Computed values

HSE06 ΔSCF predicts that a Si atom (bonded to 4 O at 1.61 to 1.63 Å; 4.4 Å into the amorphous SiO2 from the interface) in a stack of SiO2 on Si(110) (model 2) (remark: atoms' shifts narrowly missed their lab check; one small model of the interface; the frozen core made Si's shifts 12% too large in test molecules; includes this model's interface dipole) has a core-level Si 2p binding-energy shift (relative to the mean line inside the Si) of 4.17 eV.